{"formula": "tetragonal NaInGeSe4", "sg": "No. 82", "xc": "r2SCAN+rVV10", "formation energy [eV/atom]": -0.70}
{"formula": "monoclinic Rh2PdIn2S2", "sg": "No. 12", "xc": "HSE", "formation energy [eV/atom]": -0.68}
{"formula": "In6S7", "sg": "P21/m", "xc": "r²SCAN", "formation energy [eV/atom]": -0.71}
{"formula": "V2O4(SeO3)", "sg": "P212121", "xc": "r²SCAN", "formation energy [eV/atom]": -1.90}